DFT results

* hexagonal Na3Ba2B6O12F (P6_3/m): DFT (r2SCAN) ∂Eg/∂p 70.8 meV/GPa, computed ∂Eg/∂(ln V) -3.89 eV, computed derivative of the smallest direct gap with respect to ln V -3.94 eV, bulk modulus 55.0 GPa
* hexagonal Sr2Ca3As3 (P6_3/mcm): r²SCAN+rVV10 electric field gradient (EFG) Vzz at strontium nuclei 1.57 ×10²¹ V/m², quadrupole asymmetry parameter for strontium 0.00, absolute value of eQV_zz/h at the strontium nucleus 11.6 MHz, highest NQR transition frequency for Sr 1.93 MHz, electric field gradient (EFG) Vzz at calcium nuclei -3.88 ×10²¹ V/m², quadrupole asymmetry parameter for calcium 0.73
* triclinic C10H7Cl2NO (P-1): r²SCAN+rVV10 E_form -0.1 eV per atom
* tetragonal SrScS2F (P4/mmm): DFT (r2SCAN) cell volume per atom 21 Å³/atom